{"formula": "Mn3P2", "sg": "C2/m", "case": "neutral vacancy on the manganese sublattice (VMn) (11-fold site), 30-atom cell, P-rich", "xc": "r2SCAN+rVV10", "remark": "doubtful: it includes the strain energy of another functional's geometry", "formation energy [eV]": 0.50}
{"formula": "Ga2AlAs3", "sg": "Cm", "xc": "PBE+D3(BJ)", "remark": "doubtful: it includes the strain energy of another functional's geometry", "formation energy [eV/atom]": -0.36}
{"formula": "Hf2CSi", "sg": "Pmn21", "xc": "PBE", "remark": "doubtful: it includes the strain energy of another functional's geometry", "formation energy [eV/atom]": -0.52}
{"formula": "Zr4NbN5", "sg": "C2/m", "xc": "r2SCAN", "lattice constant a [Å]": 10.68, "lattice constant b [Å]": 3.223, "lattice constant c [Å]": 7.883, "β of the conventional cell [°]": 119.5}
{"formula": "CoNiAl2", "sg": "Pmc21", "xc": "revPBE", "remark": "doubtful: it includes the strain energy of another functional's geometry", "formation energy [eV/atom]": -0.44}
{"formula": "Ir2ZnSi2", "sg": "P-3m1", "case": "neutral Ir vacancy, 30-atom cell, from the pure elements", "xc": "PET-OMat-S (machine-learned potential)", "formation energy [eV]": 1.37}
{"formula": "Cd10SSe9", "sg": "P1", "case": "selenium-site arsenic (AsSe) (site 8 of 9), 1 in 18", "xc": "PBEsol", "remark": "doubtful: the moment doesn't fit the electron count, so bands are partly filled on this k-mesh", "calculated widest gap near the Fermi level [eV]": 0.210, "calculated gap between filled and empty levels [eV]": 0.000}
{"formula": "HfZrS2Se2", "sg": "C2/m", "case": "free-standing 2D crystal, 2 layers", "xc": "PBE+D3(BJ)", "cleavage energy [J/m2]": 0.43}
{"formula": "NiCu", "case": "(001) slab, about 8 Å thick ({311} on the underlying cubic axes), with Ag for the outermost Cu", "xc": "LDA", "work function [eV]": 4.74}
{"formula": "MgZnSe2 (10-10)", "sg": "R-3m", "case": "7.7 Å film", "xc": "r2SCAN", "mean distance to the nearest neighbour [Å]": 2.452, "distance between the film's outermost nuclei [Å]": 7.271, "shortest distance between two atoms [Å]": 2.352}
{"formula": "HfTa3C4", "sg": "Pm-3m", "case": "neutral vacancy on the tantalum sublattice (VTa), 32-atom cell, from the pure elements", "xc": "r2SCAN", "remark": "doubtful", "formation energy [eV]": 4.37}
{"formula": "CuI", "sg": "P3m1", "case": "free-standing 2D crystal, 1 layer", "xc": "PBE+D3", "ionization potential [eV]": 4.76, "measured": "CuI (F-43m): ionisation energy = 5.2 eV"}